According to DFT-r2SCAN, Hf3Zr3FeSe2 (space group P-62m) (1 + 1 superlattice) has a volume of 19.0 Å^3/atom.

At the DFT (LDA) level, TlLiCl4 (space group C2/m) shows a volume of 22.2 Å^3/atom.